wurtzite GaN co-doped with Mg (4.17% of cation sites) and Hf (4.17% of cation sites), stress-free, Ga$_{44}$Mg$_{2}$Hf$_{2}$N$_{48}$ SQS supercell, one configuration; r²SCAN+rVV10 (remark: not checked against measurements); piezoelectric coupling coefficient k$_{t}$^2: 2.4 %
wurtzite GaN co-doped with Be (12.5% of cation sites) and Ti (12.5% of cation sites), stress-free, Ga$_{36}$Be$_{6}$Ti$_{6}$N$_{48}$ SQS supercell, one configuration; DFT-LDA (remark: not checked against measurements); piezoelectric coupling coefficient k$_{t}$^2: 3.5 %
wurtzite AlN with Zn on 8.33% of the cation sites and Zr on 8.33% of the cation sites, (0001) film at 0% biaxial strain, one quasi-random Al40Zn4Zr4N48 cell; r2SCAN meta-GGA (remark: the same calculation in r2SCAN+rVV10 missed its lab check); piezoelectric coupling coefficient k$_{t}$^2: 7.9 %
wurtzite GaN co-doped with Zn (12.5% of cation sites) and Hf (12.5% of cation sites), stress-free, Ga$_{36}$Zn$_{6}$Hf$_{6}$N$_{48}$ SQS supercell, one configuration; r²SCAN+rVV10 (remark: not checked against measurements); piezoelectric coupling coefficient k$_{t}$^2: 6.0 %
wurtzite Al$_{0.75}$Sc$_{0.25}$N doped with Hf (6.25% of cation sites), charge-compensated by cation vacancies (2.08% of cation sites), (0001) epitaxial film, 0% biaxial strain, alloy modeled by one Al$_{32}$Sc$_{12}$Hf$_{3}$N$_{48}$ SQS; r2SCAN meta-GGA (remark: the same calculation in r2SCAN+rVV10 missed its lab check); piezoelectric coupling coefficient k$_{t}$^2: 19.7 %
wurtzite GaN co-doped with Be (12.5% of cation sites) and Hf (12.5% of cation sites), stress-free, Ga$_{36}$Be$_{6}$Hf$_{6}$N$_{48}$ SQS supercell, one configuration; DFT-LDA (remark: not checked against measurements); piezoelectric coupling coefficient k$_{t}$^2: 9.5 %
wurtzite AlN with Ca on 16.7% of the cation sites and Ta on 8.33% of the cation sites, stress-free, one quasi-random Al36Ca8Ta4N48 cell; DFT (PBEsol) (remark: the same calculation in r2SCAN+rVV10 missed its lab check); piezoelectric coupling coefficient k$_{t}$^2: 11.2 %
wurtzite AlN co-doped with Ca (16.7% of cation sites) and Zr (16.7% of cation sites), (0001) epitaxial film, 0% biaxial strain, alloy modeled by one Al$_{32}$Ca$_{8}$Zr$_{8}$N$_{48}$ SQS; r2SCAN meta-GGA (remark: the same calculation in r2SCAN+rVV10 missed its lab check); piezoelectric coupling coefficient k$_{t}$^2: 9.4 %
wurtzite GaN with Ti on 18.8% of the cation sites and compensating vacancies on 6.25% of the cation sites, stress-free, one quasi-random Ga36Ti9N48 cell; DFT (PBEsol) (remark: not checked against measurements); piezoelectric coupling coefficient k$_{t}$^2: 3.2 %
wurtzite GaN co-doped with Li (8.33% of cation sites) and Nb (8.33% of cation sites), stress-free, Ga$_{40}$Li$_{4}$Nb$_{4}$N$_{48}$ SQS supercell, one configuration; DFT-LDA (remark: not checked against measurements); piezoelectric coupling coefficient k$_{t}$^2: 2.0 %
wurtzite ZnO with Na on 4.17% of the cation sites and Sc on 4.17% of the cation sites, stress-free, one quasi-random Zn44Na2Sc2O48 cell; DFT-LDA (remark: not checked against measurements); piezoelectric coupling coefficient k$_{t}$^2: 9.5 %
wurtzite GaN with 8.33% In on the cation sublattice, (0001) epitaxial film, 0% biaxial strain, alloy modeled by one Ga$_{44}$In$_{4}$N$_{48}$ SQS; r²SCAN+rVV10 (remark: not checked against measurements); piezoelectric coupling coefficient k$_{t}$^2: 1.9 %
wurtzite AlN with O on 6.25% of the anion sites and compensating vacancies on 2.08% of the cation sites, (0001) film at +1% biaxial strain, Al47N45O3 cell; DFT (PBEsol) (remark: the same calculation in r2SCAN+rVV10 missed its lab check); piezoelectric coupling coefficient k$_{t}$^2: 10.0 %
wurtzite AlN with Zn on 4.17% of the cation sites and Zr on 4.17% of the cation sites, stress-free, one quasi-random Al44Zn2Zr2N48 cell; DFT (PBEsol) (remark: the same calculation in r2SCAN+rVV10 missed its lab check); piezoelectric coupling coefficient k$_{t}$^2: 8.9 %
wurtzite AlN co-doped with Zn (16.7% of cation sites) and Zr (16.7% of cation sites), (0001) epitaxial film, 0% biaxial strain, alloy modeled by one Al$_{32}$Zn$_{8}$Zr$_{8}$N$_{48}$ SQS; DFT-LDA (remark: the same calculation in r2SCAN+rVV10 missed its lab check); piezoelectric coupling coefficient k$_{t}$^2: 14.2 %
wurtzite Al$_{0.75}$Sc$_{0.25}$N doped with Si (6.25% of cation sites), charge-compensated by cation vacancies (2.08% of cation sites), (0001) epitaxial film, +1% biaxial strain, alloy modeled by one Al$_{32}$Sc$_{12}$Si$_{3}$N$_{48}$ SQS; DFT (PBEsol) (remark: the same calculation in r2SCAN+rVV10 missed its lab check); piezoelectric coupling coefficient k$_{t}$^2: 23.6 %
wurtzite GaN co-doped with Zn (16.7% of cation sites) and Hf (16.7% of cation sites), stress-free, Ga$_{32}$Zn$_{8}$Hf$_{8}$N$_{48}$ SQS supercell, one configuration; DFT-LDA (remark: not checked against measurements); piezoelectric coupling coefficient k$_{t}$^2: 8.2 %
wurtzite Zn$_{0.67}$Mg$_{0.33}$O doped with In (8.33% of cation sites), charge-compensated by cation vacancies (4.17% of cation sites), stress-free, Zn$_{26}$Mg$_{16}$In$_{4}$O$_{48}$ SQS supercell, one configuration; r2SCAN meta-GGA (remark: not checked against measurements); piezoelectric coupling coefficient k$_{t}$^2: 34.7 %
wurtzite Zn0.67Mg0.33O with Y on 8.33% of the cation sites and compensating vacancies on 4.17% of the cation sites, stress-free, one quasi-random Zn26Mg16Y4O48 cell; r2SCAN meta-GGA (remark: not checked against measurements); piezoelectric coupling coefficient k$_{t}$^2: 13.0 %
wurtzite GaN with 16.7% Y on the cation sublattice, stress-free, Ga$_{40}$Y$_{8}$N$_{48}$ SQS supercell, one configuration; HSE06 hybrid DFT (remark: not checked against measurements); piezoelectric coupling coefficient k$_{t}$^2: 5.5 %
wurtzite GaN co-doped with Zn (25% of cation sites) and Nb (12.5% of cation sites), stress-free, Ga$_{30}$Zn$_{12}$Nb$_{6}$N$_{48}$ SQS supercell, one configuration; DFT (PBEsol) (remark: not checked against measurements); piezoelectric coupling coefficient k$_{t}$^2: 3.0 %
wurtzite Al$_{0.83}$Sc$_{0.17}$N with 4.17% Y on the cation sublattice, stress-free, Al$_{38}$Sc$_{8}$Y$_{2}$N$_{48}$ SQS supercell, one configuration; DFT-LDA (remark: the same calculation in r2SCAN+rVV10 missed its lab check); piezoelectric coupling coefficient k$_{t}$^2: 14.8 %
wurtzite AlN with Gd on 8.33% of the cation sites, (0001) film at +2% biaxial strain, one quasi-random Al44Gd4N48 cell; DFT (PBEsol) (remark: the same calculation in r2SCAN+rVV10 missed its lab check); piezoelectric coupling coefficient k$_{t}$^2: 14.8 %
wurtzite AlN with 8.33% Sc on the cation sublattice, (0001) epitaxial film, -3% biaxial strain, alloy modeled by one Al$_{44}$Sc$_{4}$N$_{48}$ SQS; DFT (PBEsol) (remark: the same calculation in r2SCAN+rVV10 missed its lab check); piezoelectric coupling coefficient k$_{t}$^2: 3.8 %
wurtzite Al0.75Sc0.25N with La on 12.5% of the cation sites, stress-free, one quasi-random Al30Sc12La6N48 cell; r2SCAN meta-GGA (remark: the same calculation in r2SCAN+rVV10 missed its lab check); piezoelectric coupling coefficient k$_{t}$^2: 13.1 %
wurtzite AlN with Mg on 8.33% of the cation sites and Zr on 8.33% of the cation sites, (0001) film at +1% biaxial strain, one quasi-random Al40Mg4Zr4N48 cell; r2SCAN meta-GGA (remark: the same calculation in r2SCAN+rVV10 missed its lab check); piezoelectric coupling coefficient k$_{t}$^2: 13.5 %
wurtzite Al$_{0.75}$Sc$_{0.25}$N with Zn on 2.08% of the cation sites and O on 2.08% of the anion sites, stress-free, Al$_{35}$Sc$_{12}$ZnN$_{47}$O SQS supercell, one configuration; r²SCAN+rVV10 (remark: this method missed its lab check); piezoelectric coupling coefficient k$_{t}$^2: 16.1 %
wurtzite AlN with Y on 33.3% of the cation sites, (0001) film at -3% biaxial strain, one quasi-random Al32Y16N48 cell; r2SCAN meta-GGA (remark: the same calculation in r2SCAN+rVV10 missed its lab check); piezoelectric coupling coefficient k$_{t}$^2: 5.1 %